Calculated properties

ZrAl (Cmcm), jump of one host Zr atom into a neighboring Zr vacancy, 3.37 Å jump with fractional vector 1, 0, 0 by DFT-PBEsol (remark: not checked against measurements) → migration barrier 2.36 eV
Ta$_{2}$Si (I4/mcm), migration of a lattice Si atom into a neighboring V_Si site, jump distance 2.53 Å, fractional displacement (0, 0, 0.5) by DFT-r2SCAN (remark: not checked against measurements) → migration barrier 1.41 eV
HfSi$_{2}$ (Cmcm), migration of a lattice Si atom into a neighboring V_Si site, Si(4c) → Si(4c) jump between equivalent sites, d = 2.58 Å, fractional displacement (-0.5, 0, -0.5), site with nearest neighbor Si at 2.58 Å by DFT-r2SCAN (remark: not checked against measurements) → migration barrier 0.82 eV
Ru (P63/mmc), jump of one solute Ge atom into a neighboring Ru vacancy, 2.64 Å jump with fractional vector 0.33, 0.67, 0.5 by RPBE (remark: not checked against measurements) → migration barrier 0.49 eV
Ir (Fm-3m), exchange of a solute Sb atom with a neighboring Ir vacancy, jump distance 2.72 Å, fractional displacement (0, 0.5, 0.5) by DFT-PBEsol (remark: not checked against measurements) → migration barrier 0.78 eV
Rh (Fm-3m), jump of one solute Sn atom into a neighboring Rh vacancy, 2.69 Å jump with fractional vector 0, 0.5, 0.5 by DFT-r2SCAN (remark: not checked against measurements) → migration barrier 0.81 eV
Nb (Im-3m), jump of one solute Ag atom into a neighboring Nb vacancy, 2.86 Å jump with fractional vector 0.5, 0.5, 0.5 by DFT-PBEsol (remark: not checked against measurements) → migration barrier 0.92 eV
ZrSi$_{2}$ (Cmcm), migration of a lattice Si atom into a neighboring V_Si site, Si(4c) → Si(4c) jump between equivalent sites, d = 2.6 Å, fractional displacement (-0.5, 0, -0.5), site with nearest neighbor Si at 2.60 Å by DFT-r2SCAN (remark: not checked against measurements) → migration barrier 0.90 eV
Mo (Im-3m), jump of one solute W atom into a neighboring Mo vacancy, 2.73 Å jump with fractional vector 0.5, 0.5, 0.5 by RPBE (remark: not checked against measurements) → migration barrier 1.43 eV
Ag (Fm-3m), exchange of a solute V atom with a neighboring Ag vacancy, jump distance 2.9 Å, fractional displacement (0, 0.5, 0.5) by DFT-PBEsol (remark: not checked against measurements; sensitive to the k-points; not relaxed in its magnetic state) → migration barrier 0.74 eV
Au (Fm-3m), jump of one solute Ir atom into a neighboring Au vacancy, 2.92 Å jump with fractional vector 0, 0.5, 0.5 by DFT-PBEsol (remark: not checked against measurements; may depend on the cell's size) → migration barrier 1.56 eV
TaSi$_{2}$ (P6$_{2}$22), migration of a lattice Si atom into a neighboring V_Si site, jump distance 2.62 Å, fractional displacement (0.32, 0.63, 0) by DFT-r2SCAN (remark: not checked against measurements) → migration barrier 0.68 eV